* Fe2Al2Si3 (C2/m): r²SCAN (remark: the magnetic order is undecided) largest atomic magnetic moment 0.19 Bohr magnetons, Js 0.00 T, absolute spin polarisation at the Fermi level 0.00 %, energy gain of the FM state over the most stable alternative spin configuration 0.0 meV per magnetic atom
* cubic perovskite BaMoO3: r²SCAN largest atomic magnetic moment 0.82 Bohr magnetons, Js 0.00 T, absolute spin polarisation at the Fermi level 0.00 %, energy gain of the FM state over the most stable alternative spin configuration -112 meV per magnetic atom
* K2Co(SeO3)2 (C2/m): r2SCAN+U (remark: the magnetic order is undecided) largest atomic magnetic moment 2.66 Bohr magnetons, Js 0.19 T, energy gain of the FM state over the most stable alternative spin configuration 0.0 meV per magnetic atom
* Sc2V3Sb4 (P21/m): r2SCAN+rVV10 (remark: the magnetic order is undecided) largest atomic magnetic moment 2.34 Bohr magnetons, Js 0.08 T, absolute spin polarisation at the Fermi level 8 %